| compound | symmetry | system | functional | remark | Ea for diffusion at constant cv [eV] |
|---|---|---|---|---|---|
| MoP | P-6m2 | Au migration by the vacancy mechanism, on P's site, paired with a vacancy of P | RPBE on r2SCAN geometries | the same calculation in r2SCAN missed its lab check | 1.56 |
| TiSi2 | Cmcm | Rh migration by the vacancy mechanism, on Ti's site, paired with a vacancy of Ti, axes a < c < b | optB86b-vdW on r2SCAN geometries | the same calculation in r2SCAN missed its lab check | 3.89 |